diamond cubic Si [Fd-3m], Ge on Si's site next to interstitial C, charge +1, spin 1/2, about Cs symmetry, nucleus: Si with 1 C at 1.85 Å and 3 Si at 2.34 to 2.45 Å, 1.85 Å from the atom with the most spin
functional: hybrid DFT (HSE06)
remark: sensitive to the k-mesh; rough, as it's sensitive to the k-mesh; the isotropic part lacks core polarization
isotropic hyperfine constant a(²⁹Si): 31.6 MHz
²⁹Si dipolar hyperfine coupling T (A∥ = a_iso + 2T): 0.49 MHz

4H-SiC [P63mc], B on C's site next to a vacancy of C, 4H polytype, charge 0, spin 1/2, on the quasi-cubic site of C and the quasi-cubic site of C, about C1 symmetry, nucleus: Si with 3 C at 1.85 to 1.91 Å, with the most spin
functional: hybrid DFT (HSE06)
remark: the isotropic part lacks core polarization
isotropic hyperfine constant a(²⁹Si): -176 MHz
²⁹Si dipolar hyperfine coupling T (A∥ = a_iso + 2T): -24.1 MHz

zinc-blende SiGe [F-43m], interstitial Fe, an ordered alloy, charge +1, spin 3/2, about C3v symmetry, nucleus: Si with 4 Ge at 2.40 Å, 4.65 Å from the atom with the most spin, mean of 3 alike
functional: DD-PBE0 on HSE06 geometries
remark: the isotropic part lacks core polarization
isotropic hyperfine constant a(²⁹Si): -3.38 MHz
²⁹Si dipolar hyperfine coupling T (A∥ = a_iso + 2T): -0.46 MHz

quartz (SiO2) [P3221, no. 154], defect pair of a Sn-on-Si substitution and a C-on-Si substitution (Sn_Si–C_Si), charge +1, spin 1/2, about C1 symmetry, nucleus: Si with 4 O at 1.61 to 1.62 Å, 3.44 Å from the atom with the most spin
functional: r2SCAN on HSE06 geometries
remark: the isotropic part lacks core polarization
isotropic hyperfine constant a(²⁹Si): 2.56 MHz
²⁹Si dipolar hyperfine coupling T (A∥ = a_iso + 2T): -0.55 MHz

beta-Si3N4, defect pair of a H interstitial and an Al-on-Si substitution (H_i–Al_Si), charge -1, spin 1/2, about Cs symmetry, nucleus: Si with 4 N at 1.73 to 1.74 Å, 2.74 Å from the atom with the most spin
functional: r2SCAN on HSE06 geometries
remark: this charge is never the stable one; the isotropic part lacks core polarization
isotropic hyperfine constant a(²⁹Si): -2.65 MHz
²⁹Si dipolar hyperfine coupling T (A∥ = a_iso + 2T): -0.49 MHz

sinoite (Si2N2O), antisite O on the N sublattice (O_N), charge -2, spin 1/2, about C1 symmetry, nucleus: Si with 2 O at 1.71 to 1.75 Å and 2 N at 1.75 to 1.81 Å, 2.83 Å from the atom with the most spin
functional: DD-PBE0 on HSE06 geometries
remark: this charge is never the stable one; the isotropic part lacks core polarization
isotropic hyperfine constant a(²⁹Si): -327 MHz
²⁹Si dipolar hyperfine coupling T (A∥ = a_iso + 2T): -20.2 MHz